Simulation summary

* Nb₂AlC MAX phase (space group P6₃/mmc), antimony-on-aluminum substitution (SbAl), site fraction 1/8: PBEsol+DMFT largest lasting moment of a d shell in the paramagnet 0.093 μB, largest instantaneous moment of a d shell 1.701 μB
* VCo₂Sn₃ intermetallic (space group Cmmm): DFT (PBEsol) volume 17.6 Å³ per atom
* In2Ga2PSb3 (space group R-3m), (11-20) surface, 9.9 Å film: r²SCAN+SOC work function 4.43 eV
* In₇Sn₃ intermetallic (space group P6₃mc), cadmium-on-indium substitution (CdIn) (6-fold site), site fraction 1/28: HSEsol density of states within about 0.4 eV of the Fermi level 0.453 states/eV per atom
* In₂Ga₆As₂Bi₅Sb (space group Fmm2): PET-OMAD-S (machine-learned potential) transverse speed of sound in a polycrystal 1.679 km/s, elastic Debye temperature 179.4 K
* AlNbO4 (space group F-43m), neutral Nb vacancy, 24-atom cell, from the pure elements: r2SCAN meta-GGA formation energy 20.28 eV
* titanium manganese oxide TiMn₂O₆ (space group P3̄1m), neutral interstitial oxygen (Oᵢ), 27-site supercell: r2SCAN meta-GGA (remark: not the ground state) largest shift of a host atom 0.490 Å
* ScZrTiAl (space group P4/nmm), neutral Zr vacancy, 32-atom cell, from the pure elements: DFT-LDA (remark: doubtful: it includes the strain energy of another functional's geometry) formation energy 2.90 eV
* NaGeBiTe3 (space group P3m1), (11-20) surface, 10.8 Å film: HSE06 hybrid DFT calculated smallest direct gap 1.220 eV
* NbZn₂Al intermetallic (space group P4/mmm), neutral interstitial nitrogen atom (Nᵢ), 32-site supercell: vdW-DF-cx density of states within about 0.4 eV of the Fermi level 0.294 states/eV per atom
* ZrTa₂ intermetallic (space group P6₃/mmc), tungsten-on-tantalum substitution (WTa) (6-fold site), site fraction 1/24: HSE06 hybrid DFT density of states within about 0.4 eV of the Fermi level 1.246 states/eV per atom
* WIr₅Al₄ intermetallic (space group P4/mmm), (110) slab, 4.1 Å thick: HSE06 hybrid DFT calculated band gap 0.00 eV
* Hf₂Pd₉Sn intermetallic (space group P4/mmm), tantalum-on-hafnium substitution (TaHf), site fraction 1/4: r²SCAN+SOC (remark: doubtful: it includes the strain energy of another functional's geometry) substitution energy 1.84 eV
* Pt₂Ni₃Al₅ intermetallic (space group P4/mmm), (110) slab, 4.2 Å thick: optPBE-vdW density of states within about 0.2 eV of the Fermi level 0.611 states/eV per atom
* VMn₂Ga intermetallic (space group Fm3̄m), (110) slab, 8.1 Å thick: DFT (PBEsol) (remark: doubtful) magnetic moment 0.72 μB per atom
* TiNb₂WAl₁₂ intermetallic (space group Cmm2), neutral tungsten-on-niobium antisite defect (WNb) (site 2 of 2), 48-atom cell, chemical potentials of the pure elements: optB86b-vdW (remark: doubtful: it includes the strain energy of another functional's geometry) formation energy 1.11 eV